DFT results

[DD-PBE0 on HSE06 geometries] rutile TiO2 [P42/mnm], Ag on Ti's site, charge 0, spin 1/2, about D2h symmetry, nucleus: Ti with 6 O at 1.90 to 2.01 Å, 3.6 Å from the atom with the most spin, mean of 4 alike (remark: not checked against measurements; this charge is never the stable one): ⁴⁷Ti QCC = -24.6 MHz
[HSE06] tetragonal TiSrO3, substitutional molybdenum on the titanium site, charge 0, spin 1, about C4h symmetry, nucleus: Ti with 6 O at 1.93 to 2.00 Å, 3.93 Å from the atom with the most spin, mean of 4 alike (remark: not checked against measurements; some of the distortion may be the host's own): ⁴⁷Ti QCC = 5.32 MHz, EFG asymmetry parameter η = 0.22